Computed values

fully H-terminated Si(111) surface dosed with a further 10.4 H atoms per nm², recoil ejection of H from the surface, 3.809 eV H recoil perpendicular to and away from the surface, outermost site, 1 H–Si surface bond, cell area 1.15 nm², 0 K, one run by r2SCAN molecular dynamics -> normal component of the H kinetic energy after 2.11 fs 2.64 eV, normal component of the H kinetic energy after 4.92 fs 1.17 eV, normal component of the H kinetic energy after 9.26 fs 0.51 eV, normal component of the H kinetic energy after 14.45 fs 0.27 eV